Simulation summary

Crystal & Space group & Case & Functional & Remark & Result \\
\hline
MnFe$_6$Ga & P$\bar{6}$m2, No. 187 & Au$_\text{Fe}$ (site 2 of 2), 1 in 18 & PBEsol & doubtful & substitution energy E$_{sub}$ 1.1 eV \\
Fe2Pt5Ni3 & P4/mmm & (101) surface, 10.6 Å film & PET-OMat-S (machine-learned potential) & - & surface formation energy 2.1 J m⁻² \\
Mg4Pd5Cu & P4/mmm & (101) surface, 12.3 Å film & PBEsol & - & workfunction 3.8 eV \\
MgY$_3$Sc$_3$Se$_8$ & R$\bar{3}$m, No. 166 & Sc$_\text{Se}^{0}$ (5-fold site), 30-atom cell & r²SCAN & - & mean radial displacement of the defect's first coordination shell (positive outward) -0.137 Å; maximum atomic displacement in the host lattice 0.394 Å \\
(110)-oriented VTc surface & Pm$\bar{3}$m, No. 221 & 4.2 Å film & HSE06 & - & calculated band gap 0.0 eV \\
(100)-oriented MnPdNiGa surface & I$\bar{4}$m2, No. 119 & 9.5 Å film & HISS & - & calculated band gap 0.0 eV \\
(001)-oriented Ba$_2$HfO$_4$ surface & I4/mmm, No. 139 & 13.3 Å film & PBE0@PBE & - & EA 0.5 eV \\
Cu$_2$CrGaO$_4$ & C2/m, No. 12 & Pb$_\text{Cu}$, 1 in 8 & r²SCAN+rVV10 & doubtful: it includes the strain energy of another functional's geometry & substitution energy E$_{sub}$ 1.3 eV \\